Computed values

r2SCAN+rVV10 run on W (110), bare, reaction HfCp(NMe2)3 → C11H22HfN3* + H* (by C-H scission; HfCp(NMe2)3 = (cyclopentadienyl)tris(dimethylamido)hafnium) at a full inhibitor layer of 2,2,6,6-tetramethyl-3,5-heptanedione (enol) (bound by Hthd → C11H19O2* + ½ H2; 1.3 per nm²), less one molecule per cell,, cell footprint 1.48 nm² finished: Bader charge of the reacting W atom at the transition state = 0.17 e, Bader charge of the reacting C atom at the transition state = 0.15 e, Bader charge of the reacting H atom at the transition state = -0.15 e